Computed values

[r2SCAN] ordered Mg0.25Zn0.75Pt (I4/mmm), -1.2% biaxial strain in the (100) plane: V/N = 14 Å³ per atom
[r2SCAN] barium manganese osmium oxide BaMnOsO6 (P-31c): maximum site-projected spin moment = 2.696 μ_B
[HSE06+D3] cinnabar (mercuric sulfide), +4.5% shear strain between [1-100] and [11-20]: theoretical energy band gap = 2.5 eV; vs experiment: unstrained HgS (α (cinnabar, hexagonal), P3121): band gap = 2.0 eV
[PBEsol] intermetallic Zr3Ta3Ir2 (Pmm2) (remark: without LO-TO splitting): top zone-centre optical mode = 287 cm-1
[LDA] Ca2SeF2 (P-3m1): bulk modulus B = 74 GPa
[r2SCAN] intermetallic Ag3LaZr2 (P4/mmm): V/N = 22 Å³ per atom
[LAK] Ce2HfO6 (P-3m1), -2% uniaxial strain along [0001]: V/N = 13 Å³ per atom
[HSE06] anti-CdI2-type dititanium oxide: average DOS within approximately ±0.2 eV of the Fermi level = 0.219 states/eV per atom, Fermi velocity averaged over the Fermi surface = 6.056 10⁵ m/s
[optB88-vdW] lutetium bismuth sulfide Lu5BiS4 (Immm) (remark: doubtful: it includes the strain energy of another functional's geometry): formation enthalpy = -1.7 eV per atom
[MS1] intermetallic CoIr2In3 (P-3m1), on the lattice of CoNi2In3: net magnetic moment μ = 0.2 μB per atom
[MACE-MPA-0 (machine-learned potential)] potassium lutetium oxide KLuO2 (P63/mmc): frequency of the lowest Γ-point optical mode (negative values denote imaginary frequencies) = 39.24 cm-1
[r2SCAN] FeNiCu2 (I-4m2): average DOS within approximately ±0.2 eV of the Fermi level = 0.639 states/eV per atom, Fermi velocity averaged over the Fermi surface = 3.281 10⁵ m/s, spin polarization ratio near the Fermi energy = -56.36 %, maximum site-projected spin moment = 3.210 μ_B, orbital contribution to the magnetic moment of the most magnetic element = 0.061 μ_B
[PBEsol] intermetallic PtZn8 (I4/mmm): bulk modulus B = 115 GPa
[LDA] niobium tungsten sulfide NbW2S6 (Cm): theoretical energy band gap = 0.0 eV
[HSE06] WAlO4 (C2/m), +2.4% biaxial strain in the (001) plane: largest Al–ligand distance in the first coordination shell = 1.938 Å, strain along the (001) plane normal = -2.240 %
[SevenNet-0 (machine-learned potential)] AlIn2BN4 (P-6m2): formation enthalpy = 0.3 eV per atom
[MACE-MPA-0 (machine-learned potential)] intermetallic FeMg2Al3Ga3 (P-62m): elastic stiffness constant C11 = 13.30 GPa, elastic stiffness constant C12 = 113.9 GPa, elastic stiffness constant C13 = 29.53 GPa, elastic stiffness constant C33 = 68.73 GPa, elastic stiffness constant C44 = -5.50 GPa
[r2SCAN] nickel aluminum germanide Ni7AlGe2 (I4/mmm), +1.5% biaxial strain in the (001) plane: strain along the (001) plane normal = -2.035 %
[rVV10] C10H10O4S2 (P-1), at 4 GPa: reciprocal of the direction-averaged inverse hole effective mass = 1.191 m_0
[r2SCAN] ordered CaHf0.5Ti0.5O3 (P4/mbm): theoretical energy band gap = 2.6 eV
[HSEsol] ordered Rb0.5Li0.5HBrCl (C2), -2.4% uniaxial strain along [010]: theoretical energy band gap = 5.5 eV
[rev-vdW-DF2] ordered Hg0.5Cd0.5S0.5Te0.5 (R3m), +2% biaxial strain in the (0001) plane, other dimensions held (remark: without LO-TO splitting): top zone-centre optical mode = 237 cm-1
[r²SCAN+D3(BJ)] fcc Ar (Fm-3m): effective mass of electrons = 0.57 m_0; vs experiment: electron mass = 0.45 m_e (solid, from Wannier series of methyl iodide impurity, impurity absorption spectra)
[vdW-DF-cx] intermetallic FePt2Pd (Pmmm), on the lattice of FePt2Ni: net magnetic moment μ = 0.9 μB per atom